Computed values

- CaGaP (#62), (101) surface plane: r2SCAN surface energy 0.80 J/m2
- Hf4PdC3 (#166): Boltzmann equation in r2SCAN (remark: without scattering by electrons; metallic, and in good metals electrons carry most of the heat; the lattice part leaves out scattering by electrons, so may be too high) ratio of the best direction's lattice thermal conductivity to the worst's at 300 K by the Boltzmann equation in r2SCAN 2.56, lattice thermal conductivity in its worst direction at 300 K by the Boltzmann equation in r2SCAN 2.56 W/(m K), mean lattice thermal conductivity at 300 K by the Boltzmann equation in r2SCAN 5.22 W/(m K)
- ScHf2N3 (#164): r2SCAN spread of the superconducting gap over the Fermi surface in r2SCAN 55 %, coherence length without defects in r2SCAN 201 nm, London penetration depth without defects in r2SCAN 35 nm, product of λ and the phonons' mean square energy in r2SCAN 1008 meV², logarithmic mean energy of the phonons that couple in r2SCAN 29.8 meV
- Mn3V2O8 (Cmce): r2SCAN net magnetic moment 0.00 μB/atom
- NaLiZnS2 (#156): r2SCAN+rVV10 shear modulus 29 GPa, Young's modulus 72.1 GPa
- ZrTa3C4 (#139): r2SCAN volume 11.5 Å³/atom
- SrSn3S4 (Pm): phonons at Γ and the response to a field (r2SCAN+rVV10) static permittivity, as AMSET was given it 29.9, polar phonon's effective energy 27 meV
- rutile FeF2 (P42/mnm): HSE06 calculated band gap 3.68 eV